Calculations on Pb substituting for Mg in BaMgAg (Pnma) (1 in 8) with DFT (PBEsol) yield a ΔE$_{sub}$ of -0.67 eV.

Calculations on the (110) surface plane of Hg2CuTi-type Mn$_{2}$CoGe (film thickness 8.0 Å) with DFT (r2SCAN) (remark: doubtful: the run may have ended in a false, metastable or unconverged electronic or spin state) yield a spin polarization near E$_{F}$ of -28.19 %.

With DFT (PBEsol), we obtain for V$_{2}$FeCoPtNi$_{3}$ (Imm2) a magnetic moment per atom of 0.71 μ_B/atom.

Calculations on a neutral interstitial B atom in Ta$_{4}$AlSi (P4/mcc) (calculated in a cell of 24 atoms) with DFT (r2SCAN) yield a max. displacement of host atoms of 0.459 Å.